Computed values

Formula	Method	Remark	Adsorption energy difference between the foot of the step and the terrace (step minus terrace, negative if the step is favored) [eV]
isolated Cu adatom at an Mg-alloyed close-packed step edge on Cu(100) (Mg in alternate edge sites)	PBEsol	the adatom is metastable, as it's lower once it enters or rearranges the surface; the added element's arrangement is assumed	-0.542